First-principles data

Mg2NiO3PSc (space group P4/nmm) by r2SCAN => V/N 13.3 Å^3/atom